ScAgTiS4 (Imma, No. 74) was studied in hybrid DFT (HSE06), where its calculated smallest direct gap equals 0.642 eV.

Within HISS, TiMoGeC3 (P3m1, No. 156) (+0.8% (0001) biaxial strain) is found to have a volume of 12.4 Å³/atom.

MgCd3Hg2Te6 (P3m1, No. 156) (uniaxial strain ε = +2.4% along [1-100]) was studied in TPSSh, where its calculated smallest direct gap equals 0.736 eV.

Within DFT (r2SCAN), CrFeCoPb (F-43m) (on the lattice of CrFeCoGe) is found to have a lowest optical phonon at the zone centre (negative if imaginary) of 257.5 cm⁻¹.

Within HLE16, Hf2Rh2AsP (P-4m2, No. 115) is found to have a mean electron effective mass of 0.28 m_e.

Within SG4, Cs4BeSb2 (R-3m, No. 166) is found to have a lowest optical phonon at the zone centre (negative if imaginary) of 25.60 cm⁻¹.

Within r2SCAN+SOC, Ba2MgIn3 (Cm, No. 8) is found to have a volume of 33.0 Å³/atom.

Cs2KZrOBr5 (I4mm, No. 107) was studied in RS-DDH, where its calculated smallest direct gap equals 5.631 eV.

Within SevenNet-0 (machine-learned potential), CsKTa2O6 (Fm-3m, No. 225) is found to have a bulk modulus of 187 GPa.

Within DFT (PBEsol), MgPtCuGa (F-43m, No. 216) is found to have a formation energy of -0.47 eV/atom.

Pd3PtGe (Pm) was studied in DFT (r2SCAN), where its volume equals 15.9 Å³/atom.

Cd2SnGeP4 (I-4, No. 82) was studied in SCAN, where its calculated band gap equals 0.87 eV.